{"compound": "interstitial O near the interface of SiO2 on Si(001) under 1.5% biaxial compression", "system": "8.1 Å into the Si from interface 1, bonded to 2 Si at charge 0", "method": "DFT (r2SCAN)", "remark": "one site in one model; shallow levels aren't counted", "stable charge across the gap of Si [e]": 0.00}